Simulation summary

1. ordered TlCl0.6Br0.4 [C2/m, monoclinic], (010) slab, 4.4 Å film: DFT (LDA) electron affinity 2.33 eV
2. ordered Sn0.1875Ge0.8125 [Cm, monoclinic], Tl-for-Sn substitution (site 3 of 3), 1 in 6: DFT-r2SCAN lattice constant a 14.36 Å, lattice constant b 8.247 Å, lattice constant c 7.207 Å, mean distance from the doped site to its 4 nearest neighbours 2.634 Å, change in volume per atom 0.347 %